HSE06-D3(BJ)//r²SCAN+rVV10 predicts that the reaction O-H* + Ti(OtBu)4 → O-Ti(OtBu)3* + tBuOH (first ligand exchange) on α-cristobalite SiO2(101) with a single-silanol surface concentration of 4.9 × 10¹⁴ cm⁻² (calculated in a cell of 1.63 square nanometers) (remark: r2SCAN+rVV10 missed its lab check on barriers) has an E_a (from the adsorbed state) of 0.55 eV, a barrier height measured from the separated reactants of -0.79 eV, a reverse barrier height measured from the adsorbed product state of 0.18 eV and an overall ΔE‡ including the desorption step (greatest rise from any state to any that follows it) of 0.55 eV.